According to r²SCAN, Nb2GeB2 in P-6m2 has a ρ(300 K) of 19 uOhm cm. At the r²SCAN+D4 level, trigonal WMo<sub>2</sub>Se<sub>2</sub>S<sub>4</sub> in P3m1 shows a density of 6.43 g/cc and an E<sub>hull</sub> (compound itself excluded from the hull) of 33 meV atom⁻¹. At the r²SCAN+D4 level, monoclinic TeCl in C2/m shows an ε(0) of 48. At the r²SCAN+rVV10 level, hexagonal ordered Zr<sub>0.5</sub>Ti<sub>0.5</sub>Te in P-6m2 shows a density of 7.25 g/cc, an E<sub>hull</sub> (compound itself excluded from the hull) of 46 meV atom⁻¹, a cohesive energy of 4.85 eV/atom and a D(E<sub>F</sub>) of 0.17 per eV per atom. According to a fit to the RPA's screening (on r²SCAN's bands), NaLaSe2 in R-3m has a screening parameter of 1.18 Å⁻¹. According to r²SCAN, Lu(BF4)F2 in Pca21 (remark: without LO-TO splitting) has a highest Γ-point phonon frequency of 1109 cm^-1. At the HSE level, rhombohedral MgNiF<sub>6</sub> in R-3 shows a computed band-gap energy of 4.2 eV. According to r²SCAN, monoclinic NaP<sub>5</sub> in P2<sub>1</sub>/m has an electronic dielectric constant of 8.61. According to r²SCAN+rVV10, tetragonal CsPt<sub>4</sub>Si<sub>4</sub> in I4/m has a net spin moment of 0.0 Bohr magnetons per atom. According to r²SCAN, rhombohedral Sr<sub>4</sub>O<sub>3</sub>(O<sub>2</sub>) in R-3m has a cell volume per atom of 19 A^3/atom. According to r²SCAN+rVV10, cubic Pd<sub>2</sub>HfGa in Fm-3m has a cell volume per atom of 16 A^3/atom. According to AMSET (r²SCAN's bands fitted to HSE06's, with spin-orbit coupling), paratellurite (TeO<sub>2</sub>) (temperature: 300, bands: hse06, carriers: holes, doping: 19) has an AMSET-calculated hole mobility μ<sub>h</sub> at 300 K of 6 cm²/Vs, an AMSET hole mobility along the second-best axis at 300 K of 5 cm²/Vs, a polar optical phonon (POP) fraction of intrinsic hole scattering at 300 K of 93 %, a polar optical phonon scattering rate of holes in the pure crystal at 300 K of 128.6 per ps, an AMSET carrier mobility at a p-type doping level of 10¹⁹ cm⁻³ and T = 300 K of 7 cm²/Vs and a hole conductivity σ<sub>p</sub> from AMSET (10¹⁹ holes/cm³, 300 K) of 10 S/cm.